r²SCAN+rVV10 predicts that Fe₇Ge in Fm-3m has a computed E_gap of 0.00 eV.
r²SCAN gives the (213) surface of Li2MnGe in I4/mmm a surface energy of 0.47 J/m².